Calculated properties

| compound | space group | case | functional | remark | result |
|---|---|---|---|---|---|
| clean Mo(110) single-crystal surface | - | ordered monolayer of the carboxylic acid C12H24O3 (R-COOH → RCOO* + ½ H2, R = 11-hydroxyundecyl) | rev-vdW-DF2 | not checked against measurements; a small difference, which magnifies errors; at one density or more, a carboxylate has bent over, and binds through its carbon too | reaction energy per added molecule (on going from 4.09 to 4.77 per nm², negative if favourable) -3.3 eV |
| intermediate complex in the gas-phase oxidative addition reaction of PtCl2(CO) with GeH4 yielding PtH(GeH3)Cl2(CO) | - | on the singlet surface, new bonds made with the old ones still present | PW6B95-D3(BJ)//ωB97X-D3(BJ) | not checked against measurements | enthalpy at 298 K relative to the separated reactants -90.4 kJ/mol |
| HfO2 | Pca2_1 | Y(Hf), charge 0, spin 1/2, about C1 symmetry, nucleus: Hf with 7 O at 2.05 to 2.20 Å, 3.18 Å from the atom with the most spin | r2SCAN on HSE06 geometries | a lower, rearranged state exists; the defect's images may have set the spin's place; the electron may be partly the host's own | net spin on the atom (in its Voronoi cell) -0.006 electrons |
| cubic Y2O3 | Ia-3 | Al(Y)-V(O) complex, charge -1, spin 1/2, on the Y site with 6 O at a mean 2.28 Å, about C1 symmetry, nucleus: Y with 5 O at 2.24 to 2.36 Å, with the most spin | DD-PBE0 on HSE06 geometries | hardly checked against measurements for such a metal; the orbital term is left out, and may be large; the isotropic part lacks core polarization | isotropic ⁸⁹Y hyperfine coupling a -17.8 MHz; axial ⁸⁹Y hyperfine coupling b (A∥ = a + 2b) -4.11 MHz |
| lone niobium atom on a free-standing one-layer 1T-TiS2 membrane with one missing S atom in the top face | - | - | rev-vdW-DF2 on r2SCAN+rVV10 geometries | the same calculation in r2SCAN+rVV10 missed its lab check; a lower state that displaces an atom of the sheet isn't counted; a site away from the opening is lower | binding energy (at its deepest site, against the free atom, positive if bound) 6.21 eV; energy relative to an adatom on the pristine sheet (at its deepest site) 0.13 eV |
| Si | Fd-3m | Mg_i at the core of the undissociated screw dislocation, Burgers vector 1/2⟨110⟩, line along ⟨110⟩, core structure: glide set, reconstructed with a double period, one defect per 15.4 Å of line | DFT-r2SCAN | this method missed its lab check; the clean core has a lower form, which was corrected for; an electronic state is unsure | binding energy to the dislocation (positive if they attract, Fermi level at mid-gap, charge +1 at the core and +2 in the bulk) 1.25 eV; binding energy to the dislocation (positive if they attract, charge +2) 1.06 eV; binding energy to the dislocation (positive if they attract, charge +1) 1.44 eV |
| Ge-N bond-breaking reaction in wet etching of an oxidized germanium nitride surface (modeled as the cluster GeF3-NHGe(OH)3) by aqueous H3PO4 | - | 1 M etchant, 3 more waters treated explicitly, associative channel | r2SCAN-D4/SMD//B3LYP-D4 | this method missed its lab check; in ωB97M-V/SMD it lies below a neighboring minimum, so is no barrier from that side | Gibbs energy of the third transition state relative to the separated reactants (Ge-O forms, 25 °C) -24.5 kJ/mol |
| amorphous InGaZnO_x (In/Ga/Zn molar ratio 1/3/2) | - | O atom (bonded to 2 In and 1 Ga; 3.29 Å from the defect) at an O vacancy (charge +2; the missing O was bonded to 1 In, 2 Ga and 1 Zn; nearest metals In at 2.0 Å, Ga at 2.3 Å, Zn at 2.4 Å, Ga at 2.4 Å and In at 2.7 Å) | LAK on r2SCAN geometries | such values missed their lab check; a learned potential made the glass; includes a lasting rearrangement of the glass | quadrupole coupling C_Q of ¹⁷O 3.62 MHz |